Simulation summary

| crystal | space group | theory | K_0 [GPa] |
|---|---|---|---|
| Ru5NiAl6 | P4/mmm | PET-OMat-S (machine-learned potential) | 186 |
| cesium potassium gold arsenide CsK3Au2As2 | Pm | MACE-MPA-0 (machine-learned potential) | 18 |
| sodium magnesium copper fluoride NaMgCuF6 | P312 | SevenNet-l3i5 (machine-learned potential) | 40 |
| scandium indium aluminum nitride ScInAl2N4 | P-4m2 | GGA-PBEsol | 168 |
| strontium platinum phosphide SrPtP2 | P2/m | r²SCAN | 79 |
| titanium palladium phosphide TiPd5P | P4/mmm | GGA-PBEsol | 199 |
| Mg2PbGeP4 | I-4 | MACE-MPA-0 (machine-learned potential) | 64 |
| zirconium gallium antimonide Zr6GaSb | Pm-3 | GGA-PBEsol | 111 |
| intermetallic ZrNi2Sn | P63/mmc | GGA-PBEsol | 162 |
| lutetium gold oxide LuAuO2 | R-3m | GGA-PBEsol | 133 |
| mercury aluminum gallium selenide HgAlGaSe2 | C2/m | r²SCAN | 20 |
| sodium indium chloride Na3InCl6 | R-3 | GGA-PBEsol | 22 |
| Pb2AlTaO6 | R-3 | GGA-PBEsol | 188 |
| ZnAlAsSe | R3m | BEEF-vdW | 59 |
| yttrium aluminum nitride Y3AlN | Pm-3m | GGA-PBEsol | 95 |
| Ge4SnTe5 | Immm | GGA-PBEsol | 53 |